Computed values

tetragonal KMgAs (potassium magnesium arsenide) (P4/nmm, no. 129), +1.5% biaxial strain in the (100) plane; PBE; energy relative to the unstrained cell 2.232 meV/atom; mean in-plane stress, positive in tension 0.857 GPa